Simulation summary

## hexagonal niobium selenide (NbSe₂) [P6₃/mmc], freestanding sheet, 1 layer thick
optB88-vdW results
cleavage energy: 0.43 J/m2

## monoclinic hafnium vanadium selenide (HfVSe₄) [P2/m], freestanding sheet, 1 layer thick
PBE+D3(BJ) results
cleavage energy: 0.53 J/m2

## beta-MgCl2 [P-3m1], sheet, 3 layers
LDA results
cleavage energy: 0.17 J/m2

## rhombohedral ordered In₀.₅Ga₀.₅Se [R3m], freestanding sheet, number of layers: 4
rVV10 results
cleavage energy: 0.34 J/m2

## monoclinic BiInSb₂Te₆ [Cm], freestanding sheet, number of layers: 2
PBE+D3(BJ) results
cleavage energy: 0.47 J/m2

## WMoVS6 [Cm], sheet, 2 layers
vdW-DF-cx results
cleavage energy: 0.53 J/m2

## rhombohedral graphite (C) [R-3m], freestanding sheet, 1 layer thick
r²SCAN+rVV10 results
cleavage energy: 0.36 J/m2

## HfSSe [P21/m], sheet, 1 layer
PBE+D3(BJ) results
cleavage energy: 0.39 J/m2

## Hf2ZrSe6 [P-31m], sheet, 2 layers
r²SCAN+D3(BJ)-ATM results
cleavage energy: 0.28 J/m2

## orthorhombic PAsO₄ [Pnma], freestanding sheet, 1 layer thick
r²SCAN+D3(BJ) results
cleavage energy: 0.92 J/m2

## monoclinic ordered Bi₂S₀.₅Se₂.₅ [Pm], freestanding sheet, 1 layer thick
PET-OMat-S+D3(BJ) (machine-learned potential) results
cleavage energy: 0.35 J/m2

## GeSiP2 [Cm], sheet, 2 layers
PBE+D3(BJ) results
remark: doubtful
cleavage energy: 0.57 J/m2